a mean-field microkinetic model on rev-vdW-DF2 (worse than guessing on published processes) gives the Ir(EtCp)(COD)/N2H4 thermal ALD process for Ir on Ir(100) (doses: 10 Pa for 2 s then 100 Pa for 10 s, with 5 s purges, cod: 1,5-cyclooctadiene) (remark: this model missed its lab check; the model has no sink for the precursor's carbon, so any that stays limits growth; rests on which adsorbates are assumed to crowd each other; the precursor may go on decomposing, so the real window may end far lower; the film may be impure; near this end, the cycles swing, perhaps falsely, and their mean is taken) a bottom of the ALD process temperature window, scan of 50–400 °C of 350 °C.